Calculated properties

triclinic C51H33Cl3O4S4 [P1], under 2 GPa pressure | r2SCAN+D3(BJ) (remark: doubtful: the cell isn't fully relaxed) | me* 4.87 m0